DFT results

scandium telluride Sc3Te4 (space group Pbam); r²SCAN+rVV10; electronic density of states at the Fermi level N(EF) 0.35 per eV per atom
Cs2Po (space group Fm-3m); r²SCAN shifted to the HSE06 gap+SOC; refractive index n (λ → ∞) 2.02; optical dielectric constant 4.07; real refractive index (589 nm) 2.37; direct optical absorption onset E_onset at 1 μm⁻¹ 2.11 eV; calculated absorption edge offset above Eg 0.46 eV; direct optical absorption onset E_onset at 10 μm⁻¹ 2.75 eV